Computed values

[GGA-PBEsol] F4 H1 Li5 (R-3m, rhombohedral), (0001)-plane biaxial strain: +3%: volume = 8 Å³/atom
[r²SCAN] calcium titanate (CaTiO3) (R-3, rhombohedral): density = 3.705 g/cm³, mean distance to the nearest neighbour = 1.969 Å, lattice constant a = 5.296 Å, lattice constant c = 15.05 Å, mean distance from Ca to its 6 nearest neighbours = 2.355 Å [experiment: CaTiO3 (perovskite, Pnma): density = 4 g/cm³ (approximate)]
[mBJ] Sr2AgSb (R-3m) (remark: doubtful): hole mass (harmonic mean over directions) = 0.103 m_e
[DFT-LDA] K1 Sb1 Sr1 (P63/mmc, hexagonal): volume = 33 Å³/atom
[HSE] IrCu2 (P-3m1): lowest optical phonon at the zone centre (negative if imaginary) = 87.39 cm⁻¹
[MACE-MPA-0 (machine-learned potential)] Cd1 Cu1 Pd2 (Fm-3m, cubic): formation energy = -0.3 eV/atom
[MACE-MPA-0 (machine-learned potential)] Cd1 Mn2 Y1 (R3m, rhombohedral): shear modulus (Hill average) = 32.24 GPa, Young's modulus (Hill average) = 84.00 GPa, elastic constant C11 = 112.8 GPa, elastic constant C12 = 54.31 GPa, elastic constant C13 = 55.05 GPa, elastic constant C33 = 88.49 GPa
[HSE] Al2 Au1 Nb1 (P4/mmm, tetragonal), biaxially strained by +2% in the (100) plane, cell otherwise fixed: lowest optical phonon at the zone centre (negative if imaginary) = 64.49 cm⁻¹
[DFT-LDA] SnPt3S8 (C2/m) (remark: doubtful: it includes the strain energy of another functional's geometry): formation energy = -0.5 eV/atom
[GGA-PBEsol] Ta2Nb2Pt (Cm): bulk modulus = 219 GPa
[HSE] Al5 Ru3 (I4mm, tetragonal): density of states within about 0.2 eV of the Fermi level = 0.230 states/eV per atom
[GGA-PBEsol] ZrTi2SiO8 (Cmmm): lowest optical phonon at the zone centre (negative if imaginary) = -81.46 cm⁻¹